Calculated properties

LDA gives an α-In2Se3-type monolayer of In2Se3 (in a form with sixfold metals and the middle anion moved along a lattice vector, on its own relaxed lattice) (remark: not checked against measurements) an energy relative to the polar form of -44.20 meV per 5-atom cell.